Computed values

Within DFT-r2SCAN, the (100) face of Zr<sub>4</sub>Ni<sub>4</sub>GaGe<sub>2</sub>As [#121] (spin-unpolarized) is found to have an electron work function of 3.6 eV. The (10-2) surface of Ca3Ti4N7 [C2/m] was studied in DFT-r2SCAN, where its electron work function equals 2.1 eV.